With HSE06 hybrid DFT, we obtain for KHgPdAlS4 (I-4, #82) a computed band gap of 2.29 eV. With r2SCAN meta-GGA, we obtain for tetragonal SiS2 (I-42d) an electronic permittivity by r2SCAN of 4.99. With r2SCAN+rVV10, we obtain for AcTaO4 (C2/c, #15) a formation energy of -3.55 eV/atom. Calculations on Ba4Sb3 (I-43d) with r2SCAN+rVV10 yield a density of 5.33 g/cm³, an energy above competing phases of 31 meV/atom, a cohesive energy of 3.75 eV/atom and a states at Fermi level of 1.10 per eV per atom. Calculations on the (101) surface of Ti2Ru4SnGe (I41/amd) with r2SCAN meta-GGA yield a surface energy of 2.51 J/m2. Calculations on Cs2BaSrBr6 (P21/c) with r2SCAN meta-GGA yield a formation energy of -2.30 eV/atom. With r2SCAN meta-GGA, we obtain for KMoO3F (P21/m, #11) a density of 3.52 g/cm³, an energy above competing phases of 6 meV/atom and a cohesive energy of 5.07 eV/atom. Calculations on titanium sesquisulfide (Ti2S3) (P63/mmc, #194) with r2SCAN meta-GGA yield a volume of 18.5 Å³/atom. Calculations on the Ti4Ge3 (411) surface (I-43d, #220) with r2SCAN meta-GGA yield a surface energy of 1.88 J/m2. Calculations on Li2Ca5(CO3)6·2H2O (P21/c) with HSE06+D3 yield a net magnetic moment of 0.00 μB/atom. Calculations on the (01-12) surface of Ca4Cu2Te3 (P-3m1) with DFT (PBEsol) yield a work function of 3.42 eV. Calculations on the Li3Ni2ZnAs3 (100) surface (Amm2, #38) (spin polarisation off) with r2SCAN+rVV10 yield a surface energy of 0.90 J/m2. With r2SCAN meta-GGA, we obtain for SiOS (C2) a computed least direct gap of 4.82 eV. Calculations on Cu2Ta4O11 (C2/c) with r2SCAN+U yield a shear modulus of 48 GPa and a Young's modulus of 134 GPa. Calculations on NbB2 (C2/m) with r2SCAN meta-GGA yield a volume of 9.4 Å³/atom. With r2SCAN meta-GGA, we obtain for FeBe (Pm-3m) (no spin) a density of 6.22 g/cm³, a cohesive energy of 3.96 eV/atom and a states at Fermi level of 1.577 per eV per atom.